Co native oxide surface model: wurtzite CoO(0001), 5.7 OH/nm², all bridging, reaction C3H9Si* + H2O → C3H10OSi + H* at a full inhibitor layer of (dimethylamino)trimethylsilane (bound by SiMe3(NMe2) + H* → SiC3H9* + C2H7N; 2.8 per nm²), 1.40 nm² cell; r²SCAN+rVV10 (remark: this method missed its lab check on layers' densities and losses; a higher saddle may lie on the way; a lower path may exist; the saddle covers only part of the step); transition-state energy relative to the separated reactants: 0.81 eV
amorphous SiO2 with 4.1 OH per nm², reaction O-H* + AlHMe2 → O-AlHMe* + CH4 (AlHMe2 = hydridodimethylaluminium) at a full inhibitor layer of (dimethylamino)trimethylsilane (bound by SiMe3(NMe2) + H* → SiC3H9* + C2H7N; 2.8 per nm²), less one molecule per cell,, 1.45 nm² cell; optB88-vdW//r²SCAN+rVV10 (remark: not checked against measurements; one patch of a glass that a learned potential made; the slab has a lower form); transition-state energy relative to the separated reactants: -0.33 eV; E_a from the adsorbed state: 0.67 eV; transition-state energy difference between the inhibited and uninhibited surfaces (inhibited − uninhibited, each at its best site): 0.59 eV; E(adsorbed products) − E(separated reactants): -2.70 eV; reaction energy from the separated reactants to the separated products: -2.43 eV